DFT results

rev-vdW-DF2 run on (101)-oriented Sc4Zn surface [I4/mmm], d_slab = 6.4 Å finished: DOS near E_F (about ±0.2 eV) = 1.925 states/eV per atom
r²SCAN+SOC run on RuRhAl12 [Amm2], neutral Rh vacancy, 56-atom cell finished: DOS near E_F (about ±0.4 eV) = 0.311 states/eV per atom
GGA-PBEsol run on VCrFe2 [F-43m], point defect Ru(Fe) (next to 4 Cr and 4 Fe), 25% Ru-doped finished: unit-cell parameter a = 5.717 Å, average bond length at the dopant site (8 nearest neighbors) = 2.500 Å, ΔV_atom/V_atom = 4.591 %
GGA-PBEsol run on Hf2Co3Ge, (10-10) film, about 9 Å thick (on the ordered crystal's own axes), with Ni for the outermost Co finished: DOS near E_F (about ±0.2 eV) = 0.917 states/eV per atom
HSE run on Pt2NiGe4 [R-3m], (11-20) surface, 3.9 Å film finished: computed E_g = 0.00 eV
rSCAN run on AcAuAsH [P3m1], neutral point defect Au(i), relative to the pure elements, supercell of 32 atoms (remark: doubtful: it includes the strain energy of another functional's geometry) finished: energy of formation = 2.33 eV
HSE run on BaZn2GeSi [I4mm], point defect Sr(Ba), site fraction 1/5 finished: DOS near E_F (about ±0.4 eV) = 0.143 states/eV per atom
r²SCAN run on Ca2AuCu [P4/mmm] finished: unit-cell parameter a = 5.032 Å, lattice parameter c = 3.597 Å
PET-MAD-S 1.6 (machine-learned potential) run on TaVMoC2 [R3m], neutral vanadium antisite on the Mo site, relative to the pure elements, supercell of 35 atoms finished: energy of formation = -0.73 eV
rVV10 run on ScMo2Al2In2 [Imm2] finished: DOS near E_F (about ±0.4 eV) = 0.547 states/eV per atom
vdW-DF3-opt2 run on (101)-oriented Ti3Ru2Cu surface [P4/mmm], d_slab = 8.7 Å (remark: doubtful: it includes the strain energy of another functional's geometry) finished: surface formation energy = 2.79 J/m²
r²SCAN run on (11-20)-oriented zirconium carbosulfide MAX phase surface [P6_3/mmc], d_slab = 8.5 Å finished: DOS near E_F (about ±0.2 eV) = 0.481 states/eV per atom